Calculated properties

Within r2SCAN+rVV10, wurtzite GaN(0001) sandwiched between short-circuited Mo-terminated MoN(0001) electrodes (8 cation planes thick, NiAs-type MoN strained to fit the film, single domain, at the interface that the polarization points away from) (remark: not checked against measurements; an interface reacted) is found to have an areal density of contacts from the film's N to the electrode's Mo of 26.6 per nm², a shortest length of contacts from the film's N to the electrode's Mo of 2.17 Å, a mean length of contacts from the film's N to the electrode's Mo of 2.40 Å, an areal density of contacts from the film's Ga to the electrode's Mo of 22.8 per nm², a shortest length of contacts from the film's Ga to the electrode's Mo of 2.80 Å and a mean length of contacts from the film's Ga to the electrode's Mo of 3.01 Å.
Within r2SCAN+rVV10, the Mo(110)/w-Al0.75Sc0.25N(0001)/Mo(110) capacitor in short circuit (8 cation planes thick, ordered alloy with zigzag chains of the rarer cation, bcc Mo strained to fit the film, abrupt single-domain model, at the interface that the polarization points toward) (remark: not checked against measurements; the electrode is strained by up to 6.3%) is found to have an areal density of contacts from the film's N to the electrode's Mo of 1.4 per nm², a shortest length of contacts from the film's N to the electrode's Mo of 2.56 Å, a mean length of contacts from the film's N to the electrode's Mo of 2.56 Å, an areal density of contacts from the film's Al to the electrode's Mo of 18.1 per nm², a shortest length of contacts from the film's Al to the electrode's Mo of 2.80 Å and a mean length of contacts from the film's Al to the electrode's Mo of 2.97 Å.